HfZrN (Pm) (-0.75% biaxial strain in the (001) plane) was studied in DFT-r2SCAN, where its unit cell dimension a equals 5.432 Å, its b-axis lattice constant equals 3.236 Å, its lattice parameter c equals 10.62 Å, its crystal density equals 10.09 g/cc, its average distance from each atom to its closest neighbor equals 2.233 Å and its d_min(Hf–first shell) equals 2.211 Å.
Within AM05, half-Heusler ScPtSb (F-43m) is found to have a theoretical Eg^dir of 0.932 eV.
Within vdW-DF2, hexagonal Ag₃Sb (P6̄m2) (+2% biaxial strain in the (0001) plane, other dimensions held) (remark: doubtful) is found to have a DOS near EF (about ±0.2 eV) of 0.412 states/eV per atom and an average Fermi velocity of 8.453 10⁵ m/s.
tetragonal MgSr₂TeO₆ (P4/mmm) (at 4 GPa) was studied in DFT-PBEsol, where its theoretical bandgap equals 0.00 eV.